Calculated properties

CCSD(T)//ωB97X-D3(BJ) run on the gas-phase dissociative electron attachment e⁻ + HfOBr → HfBr + O⁻ (remark: not checked against measurements) finished: thermodynamic threshold energy at 0 K = 6.12 eV
PBE0-D3(BJ)//ωB97X-D3(BJ) run on gas-phase dissociative ionization e⁻ + PtMe3 → PtMe2⁺ + CH3 + 2 e⁻ (remark: not checked against measurements) finished: thermodynamic threshold energy at 0 K = 9.61 eV
PBE0-D3(BJ)//ωB97X-D3(BJ) run on gas-phase dissociative electron attachment e⁻ + Al(C5Me5) → Al⁻ + C5Me5 (remark: not checked against measurements) finished: thermodynamic threshold energy at 0 K = 3.23 eV
r2SCAN-D4//ωB97X-D3(BJ) run on dissociative (e,2e) reaction of gas-phase PtI2 leading to neutral PtI and the I⁺ ion (remark: not checked against measurements; includes a large, rough spin-orbit shift) finished: thermodynamic threshold energy at 0 K = 13.52 eV
PBE0-D3(BJ)//ωB97X-D3(BJ) run on gas-phase dissociative electron attachment e⁻ + P2 → P⁻ + P, parent molecule: diphosphorus (remark: not checked against measurements) finished: thermodynamic threshold energy at 0 K = 4.04 eV
r2SCAN-D4//ωB97X-D3(BJ) run on dipolar dissociation (DD) channel e⁻ + C2H → C⁻ + [CH]⁺ + e⁻ (gas phase), parent molecule: ethynyl radical (remark: not checked against measurements) finished: thermodynamic threshold energy at 0 K = 17.25 eV
B2GP-PLYP-D3(BJ)//ωB97X-D3(BJ) run on gas-phase dissociative ionization e⁻ + SnMe2(OH) → SnMe(OH) + CH3⁺ + 2 e⁻ (remark: not checked against measurements) finished: thermodynamic threshold energy at 0 K = 10.94 eV
PBE0-D3(BJ)//ωB97X-D3(BJ) run on dissociative (e,2e) reaction of gas-phase AlOF leading to neutral AlO and the F⁺ ion (remark: not checked against measurements) finished: thermodynamic threshold energy at 0 K = 23.10 eV
r2SCAN-D4//ωB97X-D3(BJ) run on gas-phase dissociative electron attachment e⁻ + GaMe(NMe2)2 → Ga(NMe2)2⁻ + CH3 (remark: not checked against measurements) finished: thermodynamic threshold energy at 0 K = 1.42 eV
B2GP-PLYP-D3(BJ)//ωB97X-D3(BJ) run on electron-attachment-induced CH2OH loss from gas-phase CF3CH2OH giving CF3⁻, parent molecule: 2,2,2-trifluoroethanol (remark: not checked against measurements) finished: thermodynamic threshold energy at 0 K = 2.31 eV
PBE0-D3(BJ)//ωB97X-D3(BJ) run on dissociative (e,2e) reaction of gas-phase CHClBr leading to neutral CHBr and the Cl⁺ ion (remark: not checked against measurements; a ground state's spin is unsure) finished: thermodynamic threshold energy at 0 K = 16.92 eV
r2SCAN-D4//ωB97X-D3(BJ) run on gas-phase NH2⁺ formation via e⁻ + AsH(NH2) → AsH + NH2⁺ + 2e⁻ (remark: not checked against measurements) finished: thermodynamic threshold energy at 0 K = 13.74 eV
r2SCAN-D4//ωB97X-D3(BJ) run on dissociative attachment of a free electron to MoSF (gas phase, products MoS⁻ and F) (remark: not checked against measurements) finished: thermodynamic threshold energy at 0 K = 4.08 eV
PBE0-D3(BJ)//ωB97X-D3(BJ) run on dissociative (e,2e) reaction of gas-phase GaH2I leading to neutral GaHI and the H⁺ ion (remark: not checked against measurements) finished: thermodynamic threshold energy at 0 K = 16.74 eV
PBE0-D3(BJ)//ωB97X-D3(BJ) run on dipolar dissociation (DD) channel e⁻ + ZrCl2I → Cl⁻ + [ZrClI]⁺ + e⁻ (gas phase) (remark: not checked against measurements) finished: thermodynamic threshold energy at 0 K = 8.75 eV
B2GP-PLYP-D3(BJ)//ωB97X-D3(BJ) run on gas-phase electron-impact dissociative ionization e + SiBrI2 → SiBrI⁺ + I + 2e (remark: not checked against measurements) finished: thermodynamic threshold energy at 0 K = 10.41 eV